With rev-vdW-DF2, we obtain for the band of the symmetric C-H stretch of CH2 bonded to C and Si (one mode per cell) at the reacting site before the step O-H* + O-Si(nPr)Cl2* → (O)2Si(nPr)Cl* + HCl (earlier: Si(nPr)Cl3 binds at O-H and loses Cl as HCl) on a-SiO2 with 4.1 surface OH sites per nm² (cell covering 1.5 square nanometres) (remark: such values missed their lab check in r2SCAN+rVV10; one small patch, and a learned potential made the glass) a harm. freq. of 2915 cm⁻¹.

Calculations on the etch step (*N)2(*NH)SiF + HF(g) + HF(g) → (*N)(*NH)SiF2 + *NH + HF(g) (HF breaking the Si-N back bond (to *N), with a second HF as the proton's relay) on β-Si3N4(0001) with 6.0 OH and 6.0 NH per nm² (1.50 nm² cell) with RPBE//r2SCAN+rVV10 (remark: not checked against measurements; the surface is metastable, as it has a lower form) yield an E(slab with both reactants co-adsorbed) − E(slab) − ΣE(isolated molecules) of -0.51 eV.

Calculations on the hydrogen-carbon pair (H_i–C_Si) in 3C-silicon carbide (F-43m, No. 216) (3C polytype, charge 0, spin 1/2, about C3v symmetry, nucleus: C with 1 H at 1.09 Å and 3 Si at 1.85 Å, 2.74 Å from the atom with the most spin) with PBEsol on HSE06 geometries yield an isotropic ¹³C hyperfine coupling constant of 39.2 MHz, an anisotropic ¹³C HFC A_aniso (A∥ = A_iso + 2A_aniso) of 2.51 MHz and a net unpaired spin inside the atomic Voronoi polyhedron of 0.023 electrons.

With LAK on r2SCAN geometries, we obtain for an O atom (bonded to 3 In; to 4 In without the defect; 2.68 Å from the defect) at an O vacancy holding one H (charge -1; as H on metal; the missing O was bonded to 2 In and 2 Zn; nearest metals Zn at 1.7 Å, In at 2.2 Å, Zn at 2.3 Å, In at 2.6 Å and Zn at 3.7 Å) in amorphous InGaZnO_x (In/Ga/Zn molar ratio 3/1/1) (remark: such values missed their lab check; a learned potential made the glass; it may ionize in a larger cell; metals trap two of the electrons, and in HSE06 such forms are almost never as stable as charge +1) an oxygen-17 quadrupolar coupling C_Q of 5.45 MHz.

Calculations on a single Rh impurity in phosphosilicate glass at 1 P : 8 Si (q = 0, average of the lowest-energy sites of the cells) with HSE06 on r2SCAN geometries (remark: not checked against measurements; the glass is a bond-switching model) yield an incorporation energy relative to an isolated Rh atom of -1.58 eV.

Calculations on the bound F–vacancy pair, with the vacancy on the B site, in tantalum diboride (TaB2) (P6/mmm, No. 191) with RPBE on rescaled r2SCAN geometries (remark: not checked against measurements; the real crystal is probably full of vacancies, unlike this ideal one) yield a log10 of the vacancy concentration per host atom required to trap 50% of the F at 100 °C of -24.8, a log10 of the vacancy concentration per host atom required to trap 50% of the F at 400 °C of -14.1 and a log10 of the vacancy concentration per host atom required to trap 50% of the F at 800 °C of -9.1.

Calculations on a C atom (in C5H7O2, which has no bond to the surface; bonded to H and 2 C) of reacted acetylacetone (enol) (split into C5H7O2 (with no bond to the surface) and H (on N)) on NH2/H-terminated AlN(10-10) (one NH2 on each top-layer Al, one H on each top-layer N) (adsorbed at an areal density of 1.08/nm²) with HSE06 ΔSCF on r2SCAN+rVV10 geometries (remark: its lab check passed, but had no case like this; other products may be lower) yield a binding energy Eb of the carbon 1s level with respect to the vacuum level of the surface without adsorbates (calibrated to one measured line) of 288.02 eV.

With RPBE at r2SCAN's lattice, we obtain for the hydrogen-silicon pair (H_i–Si_Ge) in argutite (germanium dioxide) (charge +1, Cs symmetry, local vibrational mode: the 3rd highest of 4, a bend or wag of H across its bond to O) a harm. freq. of 954 cm⁻¹.

Calculations on Hf(CpH)(NH2)Cl2 adsorbed on Hf/N-terminated HfN(100) with optB88-vdW//rev-vdW-DF2 (remark: the same calculation in rev-vdW-DF2 missed its lab check) yield an E_f [Hf(s)/CH4(g)/HCl(g)/NH3(g)/H2(g) references] of -2.63 eV.

With r2SCAN+rVV10//rev-vdW-DF2, we obtain for the reaction Al(CH3CH(CH2)CH3)2Cl* → Al(CH3CH(CH2)CH3)Cl* + CH3CH(CH2)CH3* on Al-terminated D023-ZrAl3(110) (remark: the same calculation in rev-vdW-DF2 missed its lab check; no saddle, as the path falls straight to the products; the top lies below the separated reactants or products) an energy barrier of the proposed pathway from the adsorbed reactant of -0.05 eV and an E_max(proposed path) − E(gas-phase reactant) of -1.82 eV.

Calculations on the hydrogen-carbon pair (H_i–C_O) in alpha-alumina (R-3c, No. 167) (net magnetization 1 μB (q = 0), 0 μB (q = -1)) with HSE (remark: such values missed their lab check) yield a lattice relaxation energy in charge state 0, starting from the relaxed structure of charge state -1 of 1.48 eV, a dimensionless Huang–Rhys coupling constant S for the defect relaxing in charge state 0 from its charge -1 geometry of 19, an effective phonon energy at charge 0, 0/-1 configuration coordinate of 69 meV, a lattice relaxation energy in charge state -1, starting from the relaxed structure of charge state 0 of 1.65 eV, a dimensionless Huang–Rhys coupling constant S for the defect relaxing in charge state -1 from its charge 0 geometry of 21 and an effective phonon energy at charge -1, 0/-1 configuration coordinate of 73 meV.

Calculations on the Ta(CH2)(CH3)2Cl2 + CH4 abstraction channel of the gas-phase Ta(CH3)3Cl2 + CH3 reaction with PW6B95-D3(BJ)//ωB97X-D3(BJ) (remark: the same calculation in ωB97M-V missed its lab check on transition metals' reaction enthalpies) yield a reaction enthalpy ΔHr (298 K) of -38.0 kJ mol⁻¹.

Calculations on the reaction H* + H* → H2(g) (recombinative desorption) at two bonded surface atoms (In-H and P-H) on InP(111)A-2×2, otherwise clean (cell cross-section 1.80 nm² parallel to the surface) with transition-state theory on RPBE//r2SCAN+rVV10 (remark: r2SCAN+rVV10 missed its lab check on barriers; a higher saddle may lie on the way) yield a log10[k(400 °C)/s⁻¹] of 2.3, a log10[k(550 °C)/s⁻¹] of 4.3 and a log10[k(700 °C)/s⁻¹] of 5.7.

Calculations on an O atom (bonded to 1 In and 3 Zn; to 1 In and 4 Zn without the defect; 3.26 Å from the defect) at interstitial H (charge -1; as a hydroxyl; nearest metals Zn at 2.3 Å, Zn at 2.3 Å, Zn at 2.6 Å, In at 2.6 Å and In at 2.6 Å) in amorphous In-Zn oxide (In:Zn = 1:5) with LAK on r2SCAN geometries (remark: such values missed their lab check; a learned potential made the glass; metals trap two of the electrons, and in HSE06 such forms are almost never as stable as charge +1) yield an oxygen-17 quadrupolar coupling C_Q of -2.58 MHz.

With r2SCAN+rVV10 on rev-vdW-DF2 geometries, we obtain for an ordered monolayer of the phosphonic acid C2H7O3P (R-PO(OH)2 → RPO3H* + H*, R = ethyl, H* on a surface anion) on bare rutile TiO2(110) (5.23 molecules per nm², 2 per cell) (remark: this kind of calculation missed its lab check; sensitive to the slab's thickness; such changes were mostly too negative; not every molecule is bonded to the surface; a proton has passed between the heads, so the equation gives their average form) a work function shift relative to the uncoated surface, from the vacuum potential step in the absence of band bending of -0.87 eV.

With rev-vdW-DF2, we obtain for cyclo[C(CHCH3)CHCHCHCH] adsorbed on Ru/Si-terminated CsCl-type RuSi(110) precovered with 12.3 Si per nm² (0.97 nm² of surface per periodic cell) (remark: this method missed its lab check on clean surfaces; the clean surface was searched harder than the layer) an adsorption energy difference from the bare surface (positive if weaker) of 0.18 eV.

With r²SCAN, we obtain for Re diffusion along the coincidence interface of Mo(001) with TiN(001) (matched at 8:9 surface cells, rotated by 45°, TiN strained by -0.7% and -0.7%) (remark: this method missed its lab check; an idealized interface) an energy of substitutional Re above the most favourable Re configuration there of 0.00 eV, an energy of the Re_Mo–v_Mo pair above the most favourable Re configuration there of 0.84 eV and an energy penalty for Re as an interstitial or interstitialcy relative to its most stable state there of 2.11 eV.

With r2SCAN on r2SCAN+rVV10 geometries, we obtain for a surface Ir atom (bonded to 9 Ir, and to Co of the adsorbate; level with the adsorbate-free surface's top heavy atom; one of 2 alike) beside intact adsorbed CoCp2 on clean Ir(111) (adsorbed at an areal density of 0.98/nm²) (remark: partly dissociated, with a bond stretched by over 18%; may be in another magnetic state) a net Bader charge of the iridium atom in the ground state of -0.14 e, a final-state partial charge on Ir from Bader analysis, including the charge of the core hole of -0.29 e and a max–min spread in initial-state Ir 4f7/2 chemical shifts among like atoms of 0.15 eV.

Calculations on a bilayer of GaSe-type In2SSe (S-In-In-Se from the bottom) on InSe midway between AbbA BaaB and AbbA CbbC stacking (sites lettered from the bottom, anions in capitals, strained to a common lattice) with r2SCAN+rVV10 (remark: not checked against measurements) yield a ΔE w.r.t. AbbA BaaB stacking of 20.48 meV per unit cell, a d_int (distance between the layers' facing atomic planes) of 3.203 Å and an electrostatic potential offset between vacuum plateaus (top minus bottom) of 143.6 mV.

Calculations on the association of [MoO3(OH)]⁻ with C7H6O3 in aqueous solution, yielding [MoO2(C7H4O3)(OH)(H2O)]⁻ (ligand, in any protonation state: salicylate) with r2SCAN-D4/SMD//B3LYP-D4 with 12 explicit outer waters (remark: not checked against measurements, and ωB97M-V/SMD's mean absolute error on binding constants is 2.5 log units) yield a log_10 K (25 °C) of -1.8.

With GGA-PBEsol, we obtain for N-substituted o-HfO2 (Pca2₁, polar) with N on 3.12% of anion sites and compensating vacancies on 1.56% of O sites (film normal (111), 0% biaxial strain, Hf32O61N2 supercell, collective polarization reversal by polar-spacer layer role swap) (remark: the same calculation in r2SCAN+rVV10 missed its lab check; another path to the same state is lower; real films switch at far lower fields) an intrinsic coercive field from the maximum slope of the switching path, forward of 16.4 MV/cm and an intrinsic coercive field from max. dE/dP along the path, backward switching of 14.5 MV/cm.

Calculations on a Ga atom (bonded to 4 O; 3.50 Å from the defect) at an O vacancy holding one H (charge -1; as H on metal; the missing O was bonded to 1 In and 2 Ga; nearest metals Ga at 1.7 Å, Ga at 2.1 Å, Ga at 2.5 Å, In at 3.2 Å and In at 3.4 Å) in amorphous InGaZnO_x (In/Ga/Zn molar ratio 1/2/1) with r²SCAN (remark: such values missed their lab check; a learned potential made the glass; metals trap two of the electrons, and in HSE06 such forms are almost never as stable as charge +1; includes a lasting rearrangement of the glass) yield a nuclear quadrupole coupling constant C_Q of ⁷¹Ga of 16.6 MHz and a quadrupole asymmetry parameter η of 0.86.

Calculations on the dissociation step Al(C5H7O2)* → Al* + C5H7O2* (C5H7O2 = acetylacetonate) on Co(0001) (acac: acetylacetonate) with harmonic transition-state theory on r2SCAN+rVV10//rev-vdW-DF2 (remark: the same calculation in rev-vdW-DF2 missed its lab check on barriers; DFT didn't follow the whole path) yield a decadic logarithm of the forward rate coefficient in s⁻¹ at 200 °C of -5.2, a decadic logarithm of the forward rate coefficient in s⁻¹ at 300 °C of -2.4, a decadic logarithm of the forward rate coefficient in s⁻¹ at 400 °C of -0.5 and a log₁₀(k_−1/s⁻¹), reverse step, per site with θ = 1 for each reacting adsorbate, T = 300 °C of 11.0.

Calculations on a Ga atom (bonded to 4 O; 3.52 Å from the defect) at interstitial H (charge -1; as a hydroxyl; nearest metals Ga at 2.4 Å, In at 2.5 Å, In at 2.7 Å, In at 2.9 Å and In at 3.0 Å) in indium gallium oxide (amorphous, 2 In per 1 Ga) with HSE06 on r2SCAN geometries (remark: such values missed their lab check; a learned potential made the glass; the structure isn't a minimum in HSE06; it may ionize in a larger cell; metals trap two of the electrons, and in HSE06 such forms are almost never as stable as charge +1) yield a nuclear quadrupole coupling constant C_Q of ⁷¹Ga of 16.6 MHz.

Calculations on an antiparallel bilayer of GaSe-type AlSe on GaSe in AbbA AccA stacking (site order bottom to top, uppercase = anion, coherently strained layers) with HSE06-D3(BJ) on r2SCAN+rVV10 geometries (remark: not checked against measurements) yield an electrostatic potential offset between vacuum plateaus (top minus bottom) of 6.5 mV.

With RPBE//rev-vdW-DF2, we obtain for Al(C2H5)2* + CuI* -> Al(C2H5)2I* + Cu* on Al/Cu-terminated η2 CuAl (001) (lattice parameters b < c < a) an E_act vs. separately adsorbed reactants of 0.85 eV.

Calculations on the 102 O atoms in amorphous InGaZnO_x (In/Ga/Zn molar ratio 2/3/1) (pristine structure from quench run 3) with r2SCAN with semicore states (remark: such values missed their lab check; a learned potential made the glass) yield a site-averaged absolute value of C_Q for ¹⁷O (all O sites) of 3.93 MHz, a ⟨abs(C_Q)⟩ of ¹⁷O over the 62 sites with 3 metal–O bonds each of 4.79 MHz and a ⟨abs(C_Q)⟩ of ¹⁷O over the 39 sites with 4 metal–O bonds each of 2.60 MHz.

Calculations on the prereaction complex for the ligand exchange Ti(CH3)Cl3(g) + AlH(CH3)2(g) → TiHCl3(g) + Al(CH3)3(g) (singlet state) with r2SCAN-D4//ωB97X-D3(BJ) (remark: not checked against measurements) yield a relative enthalpy at 298 K (vs. separated reactants) of -88.2 kJ mol⁻¹.

With r2SCAN+rVV10, we obtain for a neutral Be atom on Ga's site in clean GaAs(111)B-(2×2) surface (cell cross-section 1.66 nm² parallel to the surface) an average bond length between Be in the second atomic layer and its host neighbors of 2.23 Å, an average Be bond length to host neighbours, 4th atomic layer of 2.28 Å and an average Be–host bond length for Be in the sixth atomic layer of 2.27 Å.

With r2SCAN on PBEsol geometries, we obtain for randomly placed In atoms on Rh sites in Rh (Fm-3m) (12.0 per 100 lattice sites) a Fermi-level DOS per atom of 1.2 states/(eV atom).

Calculations on the polar Pca2₁ phase of HfO2 with 6.25 cat.% Sc and H on 3.12% of anion sites (stress-free, one Hf30Sc2O62H2 SQS, most favourable unconstrained ferroelectric reversal path identified in a cell of 32 f.u.) with GGA-PBEsol (remark: not checked against measurements) yield an energy barrier for polarization reversal of 49.3 meV per formula unit.

Calculations on manganese incorporated on the magnesium sublattice (Mn_Mg) in B1 magnesium oxide (net magnetization 4 μB (q = +1), 5 μB (q = 0)) with HISS yield a mass-weighted structural difference ΔQ = (Σ mi ΔR_i²)^½ between charge states +1 and 0 of 1.69 amu^½ Å and a maximum ionic displacement between the +1 and 0 charge states of 0.19 Å.